First-principles data

| compound | symmetry | theory | remark | result |
|---|---|---|---|---|
| Zr3InB | Pm-3m | PBEsol | - | incompressibility 122 GPa |
| magnesium scandium oxide (MgSc3O) | Pm-3m, no. 221 | MACE-MPA-0 (machine-learned potential) | without LO-TO splitting | top zone-centre optical mode 353 cm-1 |